Simulation summary

the aqueous oxidation of the Si-Si bond of SiF-Si at a corner of a ten-atom cage cut from silicon and capped with H, as on a (111) face (a cluster model of silicon) by peracetic acid (3 extra explicit H2O, [etchant] = 1 M, multistep oxidation pathway) was studied in PBE0-D3(BJ)/SMD//B3LYP-D4 (remark: this method missed its lab check; in ωB97M-V/SMD it lies below a neighboring minimum, so is no barrier from that side), where its Gibbs free energy of the first transition state (Si-O bond formation and H transfer) relative to the separated reactants at 25 °C equals 69.6 kJ/mol. the breaking of the Ge-O bond in a cluster model of SiGe, GeH2(SiH3)-OH, on reaction with HF2⁻ in the aqueous phase (3 additional explicit water molecules, 1 M etchant, associative mechanism) was studied in DLPNO-CCSD(T)/CBS//B3LYP-D4 plus ωB97M-V/SMD solvation (remark: this method missed its lab check; no saddle was found, so a constrained structure stands in for it), where its free energy of the Ge–F bond-forming transition state TS1 relative to the isolated reactants at 25 °C equals 47.2 kJ/mol and its free energy at 25 °C of the third activated complex (cleavage of the Ge-O bond) with the separated reactants taken as zero equals 29.4 kJ/mol. Within LC-ωPBE-D3(BJ)/SMD//B3LYP-D4, the splitting of the germanium model compound GeH(GeH3)F-GeH3 at the Ge-Ge bond by the OH⁻ anion in water (3 additional explicit water molecules, 1 M etchant, associative mechanism) (remark: this method missed its lab check; no saddle was found, so a constrained structure stands in for it) is found to have a free energy of the Ge–O bond-forming transition state TS1 relative to the isolated reactants at 25 °C of 30.2 kJ/mol and a ΔG_TS2 (Ge-Ge breaking, T = 25 °C, relative to the free reactants) of 82.5 kJ/mol. the aqueous cleavage of the Si-C bond of SiF3-CH3 (a cluster model of a low-k organosilicate) by F⁻ (4 further explicit waters, etchant at 1 mol/L, associative path) was studied in r2SCAN-D4/SMD//B3LYP-D4 (remark: this method missed its lab check; no saddle was found, so a constrained structure stands in for it; in ωB97M-V/SMD it lies below a neighboring minimum, so is no barrier from that side), where its free energy of the Si–F bond-forming transition state TS1 relative to the isolated reactants at 25 °C equals 25.7 kJ/mol. Within PBE0-D3(BJ)/SMD//B3LYP-D4, the hafnium silicate model compound Si(OH)3-OHf(OH)3 undergoing Si–O cleavage by HF combined with H3O⁺ in aqueous medium (associative reaction path, 1 M etchant as a preformed complex, 3 added explicit waters) (remark: this method missed its lab check; a structure keeps a stray imaginary mode; includes the metal's uptake of water; the metal may hold too few waters; forms with a further bridge, which can be much lower, were left out) is found to have a Gibbs free energy of the first transition state (Si-F bond formation and H transfer) relative to the separated reactants at 25 °C of -32.0 kJ/mol. Si–Si bond cleavage by aqueous F⁻ at the (100)-like SiHF-Si edge site of the H-terminated Si10 cage cluster (3 additional explicit water molecules, 1 M etchant, associative mechanism) was studied in ωB97M-V/SMD//B3LYP-D4 (remark: this method missed its lab check; no saddle was found, so a constrained structure stands in for it; in ωB97M-V/SMD it lies below a neighboring minimum, so is no barrier from that side), where its free energy of the Si–F bond-forming transition state TS1 relative to the isolated reactants at 25 °C equals 31.8 kJ/mol. peracetic acid (PAA) oxidation of the Si–Si bond of the Si model cluster SiH2(OH)–Si(SiH3)3 in aqueous solution (3 extra explicit H2O, [etchant] = 1 M, multistep oxidation pathway) was studied in r2SCAN-D4/SMD//B3LYP-D4 (remark: this method missed its lab check; in ωB97M-V/SMD it lies below a neighboring minimum, so is no barrier from that side), where its Gibbs free energy of the first transition state (Si-O bond formation and H transfer) relative to the separated reactants at 25 °C equals 53.6 kJ/mol. the reaction in which peracetic acid oxidizes the Si–Ge bond of the SiGe model cluster SiH2(OH)–Ge(SiH3)3 in water (3 extra explicit H2O, [etchant] = 1 M, multistep oxidation pathway) was studied in ωB97M-V/SMD//B3LYP-D4 (remark: this method missed its lab check; in ωB97M-V/SMD it lies below a neighboring minimum, so is no barrier from that side), where its Gibbs free energy of the first transition state (Si-O bond formation and H transfer) relative to the separated reactants at 25 °C equals 64.0 kJ/mol.